First-principles data

r²SCAN+rVV10 predicts that C8H16Au2N8Ni [C2/m, no. 12] has a modulus of elasticity in shear of 6.1 GPa, a Young's modulus of 16.1 GPa, a ν of 0.33, a ρ_calc of 3.16 g/cm³, a B of 11.9 GPa and a universal anisotropy index A^U of 12.
r²SCAN predicts that TiMoAuAl [Pmmm, no. 47] has a modulus of elasticity in shear of 73.9 GPa, a Young's modulus of 195 GPa, a ν of 0.32, a ρ_calc of 9.81 g/cm³, a B of 179 GPa and a universal anisotropy index A^U of 0.89.
r²SCAN+rVV10 predicts that C22H34Co2N2O20 [P-1, no. 2] has a modulus of elasticity in shear of 12.3 GPa, a Young's modulus of 32.4 GPa, a ν of 0.32, a ρ_calc of 1.84 g/cm³, a B of 21.4 GPa and a universal anisotropy index A^U of 4.2.
r²SCAN predicts that Sr2ZrSnO6 [Fm-3m] has a modulus of elasticity in shear of 97.4 GPa, a Young's modulus of 245 GPa, a ν of 0.26, a ρ_calc of 5.79 g/cm³, a B of 168 GPa and a universal anisotropy index A^U of 0.15.
r²SCAN+U predicts that Y2NiB4O10 [P2_1/c, no. 14] has a modulus of elasticity in shear of 126 GPa, a Young's modulus of 314 GPa, a ν of 0.25, a ρ_calc of 4.77 g/cm³, a B of 208 GPa and a universal anisotropy index A^U of 0.05.
r²SCAN+U predicts that CaFe2F10 [Pc, no. 7] has a modulus of elasticity in shear of 13.1 GPa, a Young's modulus of 32.8 GPa, a ν of 0.25, a ρ_calc of 3.03 g/cm³, a B of 18.9 GPa and a universal anisotropy index A^U of 3.3.
r²SCAN gives Zr5AlPb3 [P63/mcm] a modulus of elasticity in shear of 66.4 GPa, a Young's modulus of 165 GPa, a ν of 0.24, a ρ_calc of 9.15 g/cm³, a B of 106 GPa and a universal anisotropy index A^U of 0.03.
r²SCAN gives SrRh4Sn6 [I-42m] a modulus of elasticity in shear of 57.9 GPa, a Young's modulus of 148 GPa, a ν of 0.28, a ρ_calc of 8.47 g/cm³, a B of 111 GPa and a universal anisotropy index A^U of 0.45.
r²SCAN gives La4RhAu3 [Pmm2, no. 25] a modulus of elasticity in shear of 17.4 GPa, a Young's modulus of 48.4 GPa, a ν of 0.39, a ρ_calc of 9.68 g/cm³, a B of 70.0 GPa and a universal anisotropy index A^U of 0.79.
r²SCAN+rVV10 gives CaLa2N [R3m, no. 160] a modulus of elasticity in shear of 15.8 GPa, a Young's modulus of 41.7 GPa, a ν of 0.32, a ρ_calc of 4.61 g/cm³, a B of 37.6 GPa and a universal anisotropy index A^U of 2.3.
r²SCAN gives Y2VO4(AsO4) [I-4m2, no. 119] a modulus of elasticity in shear of 56.1 GPa, a Young's modulus of 148 GPa, a ν of 0.32, a ρ_calc of 4.52 g/cm³, a B of 136 GPa and a universal anisotropy index A^U of 2.3.
r²SCAN gives SrRuTaO6 [P312, no. 149] a modulus of elasticity in shear of 45.4 GPa, a Young's modulus of 119 GPa, a ν of 0.31, a ρ_calc of 6.08 g/cm³, a B of 93.5 GPa and a universal anisotropy index A^U of 1.1.
r²SCAN gives Ba2AlH7 [C2/c, no. 15] a modulus of elasticity in shear of 19.7 GPa, a Young's modulus of 49.7 GPa, a ν of 0.26, a ρ_calc of 3.64 g/cm³, a B of 34.1 GPa and a universal anisotropy index A^U of 0.51.
r²SCAN predicts that La5Cu4P4O4Cl2 [I4/mmm] has a modulus of elasticity in shear of 44.3 GPa, a Young's modulus of 113 GPa, a ν of 0.28, a ρ_calc of 5.94 g/cm³, a B of 84.4 GPa and a universal anisotropy index A^U of 0.44.
r²SCAN gives Ti5Al2 [C2/m, no. 12] a modulus of elasticity in shear of 62.7 GPa, a Young's modulus of 158 GPa, a ν of 0.26, a ρ_calc of 4.16 g/cm³, a B of 111 GPa and a universal anisotropy index A^U of 1.5.
r²SCAN+rVV10 gives C8H10K4O13 [C2, no. 5] a modulus of elasticity in shear of 10.2 GPa, a Young's modulus of 27.3 GPa, a ν of 0.34, a ρ_calc of 2.07 g/cm³, a B of 28.0 GPa and a universal anisotropy index A^U of 1.4.